DFT results

formula & case & method & remark & result \\
\hline
gas-phase ion-pair formation e⁻ + BuPO3H2 → CH2CH2P(O)(OH)2⁻ (rearranged) + C2H5⁺ + e⁻ & parent molecule: butylphosphonic acid & PBE0-D3(BJ)//ωB97X-D3(BJ) & not checked against measurements & thermochemical threshold energy at 0 K 8.49 eV \\
Nb(110) with one top-layer Nb atom replaced by Mo & - & rev-vdW-DF2 & this method missed its lab check on pure metals & substitution energy (Mo taken from solid Mo, Nb returned to solid Nb) 0.11 eV; segregation energy (from the like site 4.6 Å deep, negative if this site is favored) 0.38 eV \\
loss of one H atom from adsorbed CH₂CH to the Al/Ir-terminated IrAl(110) surface, leaving C₂H₂* and H* & - & harmonic transition-state theory on r²SCAN+rVV10//rev-vdW-DF2 & the same calculation in rev-vdW-DF2 missed its lab check on barriers & log10 of the forward rate constant in s⁻¹ (200 °C) 8.7; log10 of the forward rate constant in s⁻¹ (300 °C) 9.5; log10 of the forward rate constant in s⁻¹ (400 °C) 10.0; log10 of the backward rate constant in s⁻¹ (300 °C, per site at unit coverages) 2.1 \\
low-density non-crystalline InGaZnO₄ (mass density 5.53 g/cm³) & O atom (bonded to 2 In and 3 Zn; to 1 In and 3 Zn without the defect; 3.58 Å from the defect) at interstitial H (charge +1; as a hydroxyl; nearest metals In at 2.5 Å, Zn at 2.6 Å, In at 2.6 Å, Zn at 2.7 Å and Ga at 2.9 Å) & r2SCAN meta-GGA & such values missed their lab check; a learned potential made the glass; includes a lasting rearrangement of the glass & quadrupole coupling C_Q of ¹⁷O -2.17 MHz; field-gradient asymmetry η 0.48 \\